{"formula": "C₁₉H₁₀AuClF₄NPS", "sg": "P1̄", "xc": "r²SCAN+rVV10", "absolute value of eQV_zz/h at the gold nucleus [MHz]": 818, "highest Au NQR frequency [MHz]": 409}
{"formula": "NiIrSn₄", "sg": "P4/mmm", "xc": "DFT-r2SCAN", "EFG Vzz (Ir) [×10²¹ V/m²]": 4.72, "η of the EFG at Ir": 0.00}
{"formula": "LiH₂PO₄", "sg": "Pna2₁", "case": "evaluated at temperature T = 300 K", "xc": "DFT-r2SCAN", "lattice thermal conductivity along the a axis [W/(m·K)]": 2.9, "κph ∥ b [W/(m·K)]": 3.6, "phonon thermal conductivity parallel to c [W/(m·K)]": 3.5}
{"formula": "GaN/In0.125Al0.6875Ga0.1875N on GaN(10−10)", "xc": "HSE06 + spin-orbit coupling", "remark": "the electron barrier from the first layer into the second missed its lab check", "computed band gap Eg of In₀.₁₂₅Al₀.₆₈₇₅Ga₀.₁₈₇₅N [eV]": 3.845}
{"formula": "HfZrO4", "sg": "Cmmm", "case": "Hf on Zr's site, in the growth that favours it most", "xc": "r²SCAN with HSE06 band edges", "formation energy (charge 0, Fermi level at VBM) [eV]": -0.07}
{"formula": "marcasite FeTe₂", "case": "hole-type charge carriers", "xc": "HSE06 + spin-orbit coupling", "Seebeck coefficient at 300 K and a carrier concentration of 1e+18 cm⁻³ [μV/K]": 421, "Seebeck coefficient at 300 K and a carrier concentration of 1e+19 cm⁻³ [μV/K]": 230, "Seebeck coefficient at 300 K and a carrier concentration of 1e+20 cm⁻³ [μV/K]": 80, "Seebeck coefficient at 300 K and a carrier concentration of 1e+21 cm⁻³ [μV/K]": 18}
{"formula": "SrPtIO6", "sg": "P312", "xc": "DFT-r2SCAN", "magnetization M [μB/atom]": 0.0}
{"formula": "PbBiCu₄FeS₆", "sg": "Pmc2₁", "xc": "r²SCAN + spin-orbit coupling", "orbital moment per Fe atom (M ∥ c) [μB]": 0.039, "Fe orbital moment for magnetization along the b axis [μB]": 0.039}
{"formula": "Ni₂RhCu", "sg": "P4/mmm", "xc": "r²SCAN + spin-orbit coupling", "orbital moment per Rh atom (M ∥ c) [μB]": 0.063, "rhodium orbital moment m_orb for S ∥ a [μB]": 0.062}
{"formula": "I-42m Cu2CdSnTe4(001) on Fm-3m PbSe(100)", "xc": "r²SCAN+rVV10 with HSE06 band edges", "remark": "this method missed its lab check", "valence band lineup (Cu₂CdSnTe₄ measured from PbSe) [eV]": 0.21, "conduction band lineup (Cu₂CdSnTe₄ measured from PbSe) [eV]": 0.50}
{"formula": "Ca₆AuIn₃", "sg": "P2₁/m", "case": "Au-197 Mossbauer data", "xc": "DFT-r2SCAN", "nuclear quadrupole splitting of Au [mm/s]": 1.30, "EFG Vzz (Au) [×10²¹ V/m²]": 12.1, "η of the EFG at Au": 0.23}
{"formula": "Sr2IrSi3", "sg": "Fmmm", "xc": "DFT-r2SCAN", "luminous transmittance of a 10 nm thick film [%]": 47}
{"formula": "RbSmHgTe3", "sg": "Cmcm", "xc": "r²SCAN+rVV10", "absolute value of eQV_zz/h at the mercury nucleus [MHz]": 117, "highest Hg NQR frequency [MHz]": 62.2}
{"formula": "Ti₃V₃Sb₂", "sg": "R32", "xc": "r²SCAN + spin-orbit coupling", "titanium orbital moment m_orb for the [0.50 1 0.28] spin direction [μB]": -0.002, "vanadium orbital moment m_orb for the [0.50 1 0.28] spin direction [μB]": -0.013, "titanium orbital moment m_orb for S ∥ a [μB]": -0.002}
{"formula": "RaAg₆F₁₂", "sg": "R3̄m", "xc": "r²SCAN shifted to the HSE06 gap", "589 nm refractive index": 0.93}
{"formula": "BaHf₄(PO₄)₆", "sg": "R3̄", "case": "evaluated at temperature T = 300 K", "xc": "DFT-r2SCAN", "percent of heat-carrying phonon scattering due to four-phonon processes": 20, "percentage contribution of tunneling to thermal conductivity": 31}
{"formula": "Ba₆Rh₂Pd", "sg": "P3̄1m", "xc": "DFT-r2SCAN", "plasma frequency ωp [eV]": 1.83, "rms electron group velocity at EF [×10⁵ m/s]": 3.27, "resistivity–mean free path product (ρλ) [×10⁻¹⁶ Ω m²]": 51.3, "min. plasma freq. [eV]": 1.75, "largest intraband plasma frequency [eV]": 1.98, "product of bulk resistivity and mean free path (ρ0λ) along the optimal axis [×10⁻¹⁶ Ω m²]": 44.2}
{"formula": "cinnabar-type HgTe", "case": "conduction electrons", "xc": "HSE06 + spin-orbit coupling", "Seebeck coefficient at 300 K and a carrier concentration of 1e+21 cm⁻³ [μV/K]": -38}
{"formula": "Cs₂OsCl₆", "sg": "I4/mmm", "xc": "r²SCAN+rVV10", "EFG Vzz (Os) [×10²¹ V/m²]": 38.6, "η of the EFG at Os": 0.09}
{"formula": "a-Ti₀.₈Lu₀.₂O₁.₉ on top of GaN", "xc": "r²SCAN with hybrid band edges", "remark": "a learned potential made the glass; this method failed a lab check: barrier for electrons", "conduction band lineup (Ti₀.₈Lu₀.₂O₁.₉ measured from GaN) [eV]": 0.843}
{"formula": "NbMoIrPt", "sg": "Pmmm", "xc": "DFT-r2SCAN", "η of the EFG at Nb": 0.19, "EFG Vzz (Mo) [×10²¹ V/m²]": 2.30, "η of the EFG at Mo": 0.41}
{"formula": "Mg2InNbO6", "sg": "R3", "xc": "DFT-r2SCAN", "electron effective mass including polaronic renormalisation [mₑ]": 2.9, "hole-polaron mass m_pol [mₑ]": 6.3}
{"formula": "HfNi₂Pt", "sg": "Cmcm", "xc": "DFT-r2SCAN", "η of the EFG at Hf": 0.36}
{"formula": "F-43m CuBr(100) on I-42d ZnSnP2(100), fit 2", "xc": "r²SCAN+rVV10 with HSE06 band edges", "remark": "not checked against measurements", "valence band lineup (CuBr measured from ZnSnP₂) [eV]": 0.13}